Within HSE, Sn2PbO6 (space group Cm) is found to have a calculated band gap of 2.23 eV.
Within evGW0@r2SCAN, CaCd2ZnO4 (space group Imma) is found to have a calculated band gap of 1.86 eV.
AlGaNiPd (space group F-43m) was studied in r²SCAN, where its calculated band gap equals 0.00 eV.
Mg2RhAl3 (space group P63/mmc) was studied in HSE, where its calculated band gap equals 0.00 eV.